DFT results

Cu(111) (clean surface), reaction MoOF4 → MoOF3* + F*, surface cell area 0.88 nm², p = 10 Pa by transition-state theory on rev-vdW-DF2//r2SCAN+rVV10 (remark: this method missed its lab check on sticking probabilities; the saddle may be that of another motion) => Arrhenius activation energy of the surface reaction starting from the adsorbed state at 250 °C 0.74 eV, log10 of the first-order rate constant for reaction of the adsorbed species, in s⁻¹, at 250 °C 5.6, log10(k<sub>rev</sub>/s⁻¹) at 250 °C 11.0, log10 of forward reaction events per site per second at 250 °C, disregarding the reverse reaction -2.3
nitrogen atom replacing oxygen in a free-standing BiOCl monolayer by r2SCAN+rVV10 (remark: a further charge may be stable) => preferred charge state when the Fermi level lies at the middle of the band gap -1 e
reaction of the silicon oxynitride model cluster Si(OSiH<sub>3</sub>)<sub>2</sub>(NH<sub>2</sub>)-OSiH<sub>3</sub> with aqueous HF<sub>2</sub>⁻ to break the Si–O bond, extra explicit waters: 3, etchant: 1 M, mechanism: associative, path: alternative to the lowest found by r2SCAN-D4/SMD//B3LYP-D4 (remark: this method missed its lab check) => free energy of activation ΔG<sub>act</sub> (25 °C, max. rise from reactants or any prior minimum) 76.0 kJ/mol
clean TiN(100), reaction benzaldehyde → C7H5O* + H* (by C-H scission, on the surface's metal atoms), 1.16 nm² surface unit cell by rev-vdW-DF2//r2SCAN+rVV10 (remark: r2SCAN+rVV10 missed its lab check on barriers) => activation barrier from the adsorbed state 1.88 eV, ΔE‡ relative to the separated reactants 0.00 eV